{"formula": "4H-SiC", "case": "Ni_i, 4H polytype, charge +2, spin 1, about C3v symmetry, nucleus: C with 4 Si at 1.91 to 1.95 Å and 1 Ni at 2.26 Å, 2.26 Å from the atom with the most spin, mean of 3 alike", "xc": "DD-PBE0 on HSE06 geometries", "isotropic ¹³C hyperfine coupling constant [MHz]": 20.8, "¹³C anisotropic hyperfine parameter b (A∥ = a + 2b) [MHz]": 5.66, "net spin within the atom's Voronoi cell [electrons]": 0.091}